Simulation summary

the study of a defect in HSE06 (with r²SCAN+rVV10's lattice and size correction) gives F on O's site in SeO3 [R-3c] a HSE06 donor transition level of the dopant below the conduction-band minimum of 0.08 eV, a defect acceptor ionization energy E_A − E_V calculated with HSE06 of 2.22 eV and a deepest defect energy level above the VBM or below the CBM, whichever is closer (DFT-HSE06) of 0.08 eV. the study of a defect in HSE06 (on r²SCAN+rVV10's structures) gives a F atom occupying an O lattice site in Hg₃(BO₃)₂ [R3̄c] a HSE06 donor transition level of the dopant below the conduction-band minimum of 1.04 eV, a defect acceptor ionization energy E_A − E_V calculated with HSE06 of 2.85 eV and a deepest defect energy level above the VBM or below the CBM, whichever is closer (DFT-HSE06) of 1.04 eV. the study of a defect in HSE06 (on r²SCAN's structures) predicts that a F atom occupying an O lattice site in PbZn₂(PO₄)₂ [P2₁/c] has a HSE06 donor transition level of the dopant below the conduction-band minimum of 2.01 eV, a defect acceptor ionization energy E_A − E_V calculated with HSE06 of 3.87 eV and a deepest defect energy level above the VBM or below the CBM, whichever is closer (DFT-HSE06) of 2.01 eV. the study of a defect in HSE06 (with r²SCAN's lattice and size correction) predicts that a F atom occupying an O lattice site in LaHfTaO₆ [P2₁2₁2₁] has a HSE06 donor transition level of the dopant below the conduction-band minimum of 0.49 eV and a deepest defect energy level above the VBM or below the CBM, whichever is closer (DFT-HSE06) of 0.49 eV. the study of a defect in HSE06 (with r²SCAN's lattice and size correction) predicts that a F atom occupying an O lattice site in Ba₃Sr₃Be₂O₈ [R32] has a HSE06 donor transition level of the dopant below the conduction-band minimum of 0.32 eV and a deepest defect energy level above the VBM or below the CBM, whichever is closer (DFT-HSE06) of 0.32 eV. the study of a defect in HSE06 (with r²SCAN's lattice and size correction) gives a F atom occupying an O lattice site in HfSnO₄ [P2/c] a HSE06 donor transition level of the dopant below the conduction-band minimum of 0.80 eV, a defect acceptor ionization energy E_A − E_V calculated with HSE06 of 4.44 eV and a deepest defect energy level above the VBM or below the CBM, whichever is closer (DFT-HSE06) of 0.80 eV. the study of a defect in HSE06 (on r²SCAN+rVV10's structures) gives a Zr atom occupying a Sc lattice site in ScCl₃ [P6₃/mmc] a HSE06 donor transition level of the dopant below the conduction-band minimum of 1.10 eV and a deepest defect energy level above the VBM or below the CBM, whichever is closer (DFT-HSE06) of 1.10 eV. a hydrogen-like model (on r²SCAN's band mass) gives a F atom occupying an O lattice site in corundum-type Ga₂O₃ (remark: a hydrogen-like estimate) a HSE06 donor transition level of the dopant below the conduction-band minimum of 0.02 eV and a deepest defect energy level above the VBM or below the CBM, whichever is closer (DFT-HSE06) of 0.02 eV.